crystal & functional & remark & energy of adsorption of O minus that of CO using the Hammer–Hansen–Nørskov revised PBE (RPBE) functional [eV] \\
\hline
2H Cu$_{3}$Al martensite & RPBE & +0.52 eV on another face & 0.82 \\